First-principles data

Co2 Fe5 Ni3 (P2/m) by PBEsol => atomic volume 10.8 A^3/atom